{"compound": "monoclinic Hg1 S2 Zn1", "space_group": "No. 8", "system": "La substitutional on Hg (LaHg), position 2a, x/a = 0.24, y/b = 0, z/c = 0.73", "method": "r2SCAN with HSE06 band edges", "transition level above valence band (+1/0) [eV]": 1.51, "transition level below conduction band (+1/0) [eV]": 0.01}
{"compound": "tetragonal ZrSiO4 (zirconium orthosilicate)", "space_group": "No. 141", "system": "N-Y pair (NO–YZr)", "method": "r²SCAN", "remark": "N_O–Y_Zr(+4) may not be converged; the host may rearrange around N_O–Y_Zr(+1); the host may rearrange around N_O–Y_Zr(+4)", "transition level above valence band (+4/+1) [eV]": 0.45}
{"compound": "triclinic Ca3 Na2 O16 Si6", "space_group": "No. 2", "system": "N substitutional on O (NO), 2i site at (0.28, 0.02, 0.54)", "method": "DD-RSH-CAM", "transition level above valence band (+1/0) [eV]": 0.66, "transition level below conduction band (+1/0) [eV]": 8.13, "transition level above valence band (0/-1) [eV]": 4.46, "transition level below conduction band (0/-1) [eV]": 4.33}
{"compound": "cubic Al1 Ga3 Sb4", "space_group": "No. 215", "system": "Al monovacancy (VAl)", "method": "HSE", "transition level above valence band (-1/-2) [eV]": 0.36, "transition level below conduction band (-1/-2) [eV]": 0.70, "transition level above valence band (-2/-3) [eV]": 0.53, "transition level below conduction band (-2/-3) [eV]": 0.53}